Mo3S5Te, sheet, +2% biaxial strain in its plane
functional: PBE
electron effective mass m*: 0.44 m_0

ZnCd<sub>2</sub>MgTe<sub>4</sub> [I-4, #82]
functional: PBE
electron effective mass m*: 0.09 m_0

cubic SnSrO<sub>3</sub>, uniaxial strain ε = +1% along [111]
functional: PBE
electron effective mass m*: 0.17 m_0

Cs2SiSe3 [C2/m], +5.4% shear strain between [001] and [010]
functional: PBE+D3(BJ)
electron effective mass m*: 1.21 m_0

GaAl3O6 [Cm], +1.5% biaxial strain in the (001) plane, other dimensions held
functional: PBEsol
electron effective mass m*: 0.34 m_0

rutile (TiO<sub>2</sub>), uniaxial strain ε = -2.4% along [001]
functional: GFN1-xTB (tight binding)
electron effective mass m*: 1.11 m_0
lab value: unstrained TiO2 (anatase, I41/amd): electron mass = 1 m_e (approximate)

YGaIn<sub>2</sub>N<sub>4</sub> [Pm, #6], at 6 GPa
functional: GLLB-SC
electron effective mass m*: 0.17 m_0

Hf<sub>3</sub>S<sub>5</sub>Se, freestanding sheet, under an in-plane biaxial strain of +1.5%
functional: rev-vdW-DF2
electron effective mass m*: 0.45 m_0